First-principles data

amorphous In2O3, O atom (neighbours In at 2.08 Å (which has 5 O), In at 2.11 Å (5 O), In at 2.19 Å (6 O)), pristine, quenched model 2, 1 eV broadening, energies calibrated against the measured ZnO peak | r²SCAN with a full core hole (remark: such values missed their lab check; a learned potential made the glass) | O K-edge onset energy (σ = 0.25 Mb): 530.92 eV | O K-edge XAS intensity-weighted average energy (IWAE, 528–548 eV): 538.31 eV | energy position of peak 1 of 5 in the O K-edge X-ray absorption near-edge structure: 532.7 eV | position of the 2nd of 5 oxygen K-edge absorption peaks: 535.3 eV | photon energy at the 3rd of 5 O K-edge absorption maxima: 536.8 eV | location of the 4th of 5 maxima in the O K-edge absorption cross-section: 545.1 eV
dissociation of adsorbed Ir(cyclo[CCHCHCHCH]) into Ir* and cyclo[CCHCHCHCH]* on Ir(111) | optB88-vdW//rev-vdW-DF2 (remark: this method puts whole depositions too far uphill) | reaction energy E_rxn, non-interacting separate adsorbates: 0.57 eV
a-InGaZnO (In:Ga:Zn = 2:1:1), Ga atom (bonded to 4 O; 2.95 Å from the defect) at interstitial H (charge -1; as a hydroxyl; nearest metals In at 2.7 Å, In at 2.8 Å, In at 2.9 Å, Ga at 2.9 Å and Ga at 2.9 Å) | DFT-r2SCAN (remark: such values missed their lab check; a learned potential made the glass; metals trap two of the electrons, and in HSE06 such forms are almost never as stable as charge +1; includes a lasting rearrangement of the glass) | ⁷¹Ga QCC (C_Q): 12.9 MHz | electric field gradient asymmetry parameter: 0.74
AlCl2F/γ-TiAl(110) (Al-terminated) | RPBE//rev-vdW-DF2 (remark: the same calculation in rev-vdW-DF2 missed its lab check on binding energies) | adsorption Gibbs free energy ΔG_ads(T, p) at T = 200 °C and p = 10 Pa, harmonic approximation: -0.08 eV | adsorption Gibbs free energy ΔG_ads(T, p) at T = 300 °C and p = 10 Pa, harmonic approximation: 0.18 eV | adsorption Gibbs free energy ΔG_ads(T, p) at T = 400 °C and p = 10 Pa, harmonic approximation: 0.44 eV
the gas-phase dissociative electron attachment e⁻ + Ti(SiH3)(OMe)3 → Ti(SiH3)(OMe)2 + OCH3⁻ | B2GP-PLYP-D3(BJ)//ωB97X-D3(BJ) (remark: not checked against measurements) | thermochemical threshold at 0 K: 3.05 eV
decomposition of surface-bound MoF6 to surface-bound MoF5 and F on Mo(321) with 10.8 coadsorbed H atoms per nm², A = 1.11 nm² | harmonic transition-state theory on RPBE//rev-vdW-DF2 (remark: may be too fast, as any rise to the separated fragments isn't counted; further bonds break past the saddle) | log10 γ (reaction probability per gas-phase collision with the surface, no blocking by the layer, 300 °C): 0.0
hydroxylated m-HfO2(-111) (2.3 terminal OH and 2.3 μ-OH per nm²), band of the bend of OH bonded to Hf (one mode per cell) at the reacting site before the step OH* + EtSH → SEt* + H2O, simulation cell of 1.3 nm² | DFT-PBEsol (remark: not checked against measurements) | IR intensity per cell with the field normal to the surface: 18 km/mol
reaction Rh(acac)(CO)2* → Rh(acac)(CO)* + CO* on Rh(111) precovered with 10.2 H per nm², 1.57 nm² cell, acac: acetylacetonate | harmonic transition-state theory on rev-vdW-DF2 (remark: this method missed its lab check on clean surfaces' barriers; may be too fast, as any rise to the separated fragments isn't counted) | log10(k_1/s⁻¹), forward step, T = 200 °C: 10.1 | log10(k_1/s⁻¹), forward step, T = 300 °C: 10.6 | log10(k_1/s⁻¹), forward step, T = 400 °C: 11.0 | log10 γ (reaction probability per gas-phase collision with the surface, no blocking by the layer, 300 °C): 0.0